Computed values

## sodium cadmium sulfate (Na₂Cd(SO₄)₂) (space group C2/c)
r2SCAN results
electron effective mass: 0.58 m₀

## Rb₂KUSe₄ (space group P2/m)
r2SCAN+rVV10 results
electron effective mass: 8.30 m₀